Calculated properties

crystal & system & functional & result \\
\hline
magnesium-doped wurtzite ZnO (66.7% of cation sites) & biaxially strained (+2%) (0001) film, single Mg$_{32}$Zn$_{16}$O$_{48}$ SQS, coherent polarization reversal through the layered hexagonal phase & r²SCAN+rVV10 & saddle-point volume per cation site 21.04 Å³; transition-state c/a ratio 1.325; calculated E$_{gap}$ (at the transition state) 2.89 eV \\
layered hexagonal (held flat) AlN with In on 33.3% of the cation sites & stress-free, one quasi-random Al32In16N48 cell & r²SCAN+rVV10 & unit-cell volume per cation site 22.82 Å³; axial ratio c/a 1.311 \\
tetragonal (P42/nmc) phase of HfO$_2$ doped with Mg on 3.12% of cation sites, with 1.56% of the O sites vacant for charge compensation & zero stress, one Hf$_{31}$MgO$_{63}$ special quasirandom structure (SQS) & r²SCAN+rVV10 & unit-cell volume per cation site 32.95 Å³ \\
Hf$_{0.5}$Zr$_{0.5}$O$_2$ in the tetragonal P42/nmc phase & epitaxially strained to the (101) plane of the polar phase at -2% biaxial strain, in its own lowest-energy orientation, single Hf$_{16}$Zr$_{16}$O$_{64}$ SQS & r²SCAN+rVV10 & unit-cell volume per cation site 32.70 Å³; average biaxial film stress σ$_f$ (compressive negative) -7.4 GPa \\
antipolar orthorhombic (Pbca) ZrO2 with Sc on 6.25% of the cation sites and compensating vacancies on 1.56% of the O sites & clamped to the polar phase's (001) plane at -1% biaxial strain, in its own lowest orientation, one quasi-random Zr30Sc2O63 cell & r²SCAN+rVV10 & unit-cell volume per cation site 33.38 Å³; average biaxial film stress σ$_f$ (compressive negative) -3.1 GPa \\
vacancy-compensated Gd-doped HfO$_2$ (monoclinic, P21/c) with 6.25% Gd on cation sites and 1.56% vacancies on O sites & epitaxially strained to the (001) plane of the polar phase at +2% biaxial strain, in its own lowest-energy orientation, single Hf$_{30}$Gd$_2$O$_{63}$ SQS & r²SCAN+rVV10 & unit-cell volume per cation site 34.94 Å³; average biaxial film stress σ$_f$ (compressive negative) -0.2 GPa \\
Nd-doped zinc-blende GaN (16.7% of cations replaced) & zero stress, one Ga$_{40}$Nd$_8$N$_{48}$ special quasirandom structure (SQS) & r²SCAN+rVV10 & unit-cell volume per cation site 25.03 Å³ \\
wurtzite AlN co-doped with Zn (12.5% of cation sites) and Zr (12.5% of cation sites) & zero stress, single Al$_{36}$Zn$_6$Zr$_6$N$_{48}$ SQS, lowest-energy unconstrained switching path found, 48 f.u. reversed & r²SCAN+rVV10 & saddle-point volume per cation site 22.48 Å³; transition-state c/a ratio 1.563; calculated E$_{gap}$ (at the transition state) 1.91 eV \\
tetragonal (P42/nmc) phase of ZrO$_2$ doped with Tb on 6.25% of cation sites, with 1.56% of the O sites vacant for charge compensation & zero stress, one Zr$_{30}$Tb$_2$O$_{63}$ special quasirandom structure (SQS) & r²SCAN+rVV10 & unit-cell volume per cation site 33.77 Å³ \\
Ga-doped polar orthorhombic Hf$_{0.5}$Zr$_{0.5}$O$_2$ (Pca2₁) with Ga on 6.25% of cation sites and charge-compensating vacancies on 1.56% of O sites & (001) thin film under -3% biaxial strain, one quasirandom Hf$_{15}$Zr$_{15}$Ga$_2$O$_{63}$ supercell & r²SCAN+rVV10 & unit-cell volume per cation site 31.99 Å³; ⟨δ$_{polar}$⟩ of the anions from fluorite sites 0.269 angstrom; average biaxial film stress σ$_f$ (compressive negative) -14.8 GPa \\
wurtzite AlN with In on 8.33% of the cation sites & (0001) film at +2% biaxial strain, one quasi-random Al44In4N48 cell, lowest unconstrained path found for polarization reversal in 48 formula units & r²SCAN+rVV10 & saddle-point volume per cation site 22.30 Å³; transition-state c/a ratio 1.570; calculated E$_{gap}$ (at the transition state) 3.46 eV \\
zinc blende ZnO with Be on 41.7% of the cation sites & stress-free, one quasi-random Zn28Be20O48 cell & r²SCAN+rVV10 & unit-cell volume per cation site 18.79 Å³ \\
magnesium-doped wurtzite ZnO (50% of cation sites) & (0001) thin film under -3% biaxial strain, one quasirandom Zn$_{24}$Mg$_{24}$O$_{48}$ supercell & r²SCAN+rVV10 & unit-cell volume per cation site 22.74 Å³; axial ratio c/a 1.680; average internal structural parameter u 0.3701; average biaxial film stress σ$_f$ (compressive negative) -6.9 GPa \\
Lu-doped rocksalt GaN with 4.17% of the cation sites substituted & zero stress, one Ga$_{46}$Lu$_2$N$_{48}$ special quasirandom structure (SQS) & r²SCAN+rVV10 & unit-cell volume per cation site 19.03 Å³ \\
orthorhombic antipolar ZrO$_2$ (space group No. 61, Pbca) containing bismuth on 12.5% of its cation sites and charge-balancing oxygen vacancies on 3.12% of its O sites & zero stress, one Zr$_{28}$Bi$_4$O$_{62}$ special quasirandom structure (SQS) & r²SCAN+rVV10 & unit-cell volume per cation site 34.71 Å³ \\
polar orthorhombic (Pca21) HfO2 with Y on 6.25% of the cation sites, Ce on 3.12% of the cation sites and compensating vacancies on 1.56% of the O sites & stress-free, one quasi-random Hf29Y2CeO63 cell, uniform polarization reversal through the tetragonal structure & r²SCAN+rVV10 & saddle-point volume per cation site 33.63 Å³; calculated E$_{gap}$ (at the transition state) 2.47 eV \\